Computed values

TM predicts that a neutral Ti-on-Al antisite (site 1 of 7) in Ti5Al11 (P4mm) (32-atom cell, Ti-rich) (remark: doubtful: it includes the strain energy of another functional's geometry) has a defect formation energy of -0.23 eV. r2SCAN meta-GGA gives a neutral vacant Cu site in Al1 Cu1 Ni1 Pt1 (Pmmm, No. 47) (32-atom cell, chemical potentials of the pure elements) a defect formation energy of 1.46 eV. optB86b-vdW predicts that neutral antisite Sb on the As sublattice (site 2 of 3) in Al1 As1 Ga1 Sb1 (P1, No. 1) (36-atom cell, chemical potentials of the pure elements) (remark: doubtful: it includes the strain energy of another functional's geometry) has a defect formation energy of 0.56 eV. r2SCAN+SOC predicts that a neutral vacant Sn site in La6 Ni1 Sn2 (P31m, No. 157) (27-atom cell, chemical potentials of the pure elements) (remark: doubtful: the cells may differ in a second way, such as a distortion that only some of them made, so their differences needn't come from the stated change) has a defect formation energy of 2.98 eV. HSE06 hybrid DFT predicts that a neutral O interstitial in Cu4 Pd5 (I4/mmm, No. 139) (copper-rich, 27 atoms/cell) (remark: doubtful: it includes the strain energy of another functional's geometry) has a defect formation energy of 0.84 eV. DFT (PBEsol) gives a neutral S vacancy (site 1 of 2) in a sheet of Sn2S3Te (36-atom cell, from the pure elements) a defect formation energy of 1.35 eV. DFT (PBEsol) gives a neutral B interstitial in Nb3SiN (Cmcm) (30-atom cell, from the pure elements) a defect formation energy of 2.04 eV. WC gives a neutral vacant C site (site 1 of 3) in C4 Nb3 Ti5 (Cm, No. 8) (24-atom cell, chemical potentials of the pure elements) (remark: doubtful: it includes the strain energy of another functional's geometry) a defect formation energy of 2.82 eV. r2SCAN meta-GGA gives a neutral vacant Rh site (next to 3 Cu and 9 Rh) in Cu1 Rh3 (P-6m2, No. 187) (copper-rich, 36 atoms/cell) a defect formation energy of 1.77 eV. MACE-MPA-0 (machine-learned potential) gives a neutral Pd-on-Ag antisite in FePd9Ag2 (P4/mmm) (24-atom cell, from the pure elements) a defect formation energy of -0.02 eV. HSE06 hybrid DFT gives a neutral vacant F site (site 2 of 3) in F6 Ga1 Pd1 (P-1, No. 2) (32-atom cell, chemical potentials of the pure elements) (remark: doubtful: it includes the strain energy of another functional's geometry) a defect formation energy of 1.54 eV. HSE06+D3(BJ) gives a neutral S interstitial in B1 F1 S1 (Amm2, No. 38) (24-atom cell, chemical potentials of the pure elements) (remark: doubtful: it includes the strain energy of another functional's geometry) a defect formation energy of 0.96 eV. r2SCAN meta-GGA gives a neutral vacant Co site in Co1 La1 N3 (P-1, No. 2) (30-atom cell, chemical potentials of the pure elements) a defect formation energy of 0.96 eV. MS1 predicts that a neutral Al interstitial in Al3 As7 Ga4 (Imm2, No. 44) (28-atom cell, chemical potentials of the pure elements) (remark: doubtful: it includes the strain energy of another functional's geometry) has a defect formation energy of 3.66 eV. r2SCAN meta-GGA gives a neutral vacant Y site in Au1 O2 Y1 (P6_3/mmc, No. 194) (32-atom cell, chemical potentials of the pure elements) a defect formation energy of 12.77 eV. r2SCAN meta-GGA predicts that a neutral vacant Mn site in Fe1 Mn1 Sn1 Ta1 (F-43m, No. 216) (32-atom cell, chemical potentials of the pure elements) (remark: doubtful: the cells may differ in a second way, such as a distortion that only some of them made, so their differences needn't come from the stated change) has a defect formation energy of 0.42 eV. DFT (PBEsol) predicts that a neutral vacant Sb site in Pd3 Sb2 (Ibam, No. 72) (palladium-rich, 30 atoms/cell) has a defect formation energy of 1.41 eV. DFT (PBEsol) gives a neutral vacant Ni site (site 5 of 5) in Ni5 Pd2 Pt1 (Pmm2, No. 25) (32-atom cell, chemical potentials of the pure elements) a defect formation energy of 1.40 eV. r2SCAN+D3(BJ) predicts that a neutral C vacancy in Mg2Sc6CO (Fm-3m) (40-atom cell, from the pure elements) has a defect formation energy of 2.71 eV. TM gives neutral antisite Pt on the Ge sublattice (site 1 of 3) in Ge4 Pt1 Sr2 Zn3 (P-4m2, No. 115) (30-atom cell, chemical potentials of the pure elements) (remark: doubtful: it includes the strain energy of another functional's geometry) a defect formation energy of -0.36 eV. PET-OMat-S (machine-learned potential) gives a neutral H interstitial in Ba2 Mn1 S3 (Pnma, No. 62) (48-atom cell, chemical potentials of the pure elements) (remark: not the ground state) a defect formation energy of 0.94 eV. r2SCAN meta-GGA gives a neutral Al vacancy (site 5 of 6) in Al6P2As3Sb (P3m1) (48-atom cell, from the pure elements) (remark: doubtful) a defect formation energy of 3.66 eV. DFT (PBEsol) gives a neutral vacant In site (14-fold site) in Ag4 In8 Sr1 (C2/m, No. 12) (26-atom cell, chemical potentials of the pure elements) a defect formation energy of 0.60 eV. SCAN+rVV10 predicts that a neutral Te-on-S antisite (site 3 of 7) in Ta2W2S7Te (P3m1) (36-atom cell, from the pure elements) (remark: doubtful: it includes the strain energy of another functional's geometry) has a defect formation energy of 1.24 eV. r2SCAN meta-GGA predicts that neutral antisite Hf on the Zr sublattice in Hf2 S4 Te2 Zr1 (P3m1, No. 156) (36-atom cell, chemical potentials of the pure elements) (remark: doubtful: it includes the strain energy of another functional's geometry) has a defect formation energy of 0.11 eV. MACE-MPA-0 (machine-learned potential) predicts that a neutral vacant Ru site in Ca3 Ge4 Ru4 (I-43m, No. 217) (44-atom cell, chemical potentials of the pure elements) has a defect formation energy of 1.05 eV. PET-OMAD-S (machine-learned potential) gives a neutral vacant Hf site in C2 Hf1 Ta3 (P6_3/mmc, No. 194) (48-atom cell, chemical potentials of the pure elements) a defect formation energy of 2.83 eV. PET-OMat-S (machine-learned potential) predicts that a neutral vacant Pt site in Pt2 Te3 (R-3c, No. 167) (tellurium-rich, 30 atoms/cell) has a defect formation energy of -0.05 eV. r2SCAN+SOC predicts that a neutral vacant Pt site in Al1 Mo3 Nb3 Pt1 (R3, No. 146) (32-atom cell, chemical potentials of the pure elements) (remark: doubtful: it includes the strain energy of another functional's geometry) has a defect formation energy of 4.39 eV. MACE-MPA-0 (machine-learned potential) predicts that a neutral vacant S site (site 3 of 5) in Mg1 S5 Se1 Zn5 (P3m1, No. 156) (36-atom cell, chemical potentials of the pure elements) has a defect formation energy of 3.90 eV. SOGGA predicts that a neutral Mg interstitial in Cd2 Mg1 Te7 Zn4 (R3m, No. 160) (42-atom cell, chemical potentials of the pure elements) (remark: doubtful: it includes the strain energy of another functional's geometry) has a defect formation energy of 0.79 eV. r2SCAN meta-GGA gives neutral antisite Lu on the K sublattice in K1 Lu1 O2 (R-3m, No. 166) (28-atom cell, chemical potentials of the pure elements) a defect formation energy of 2.65 eV.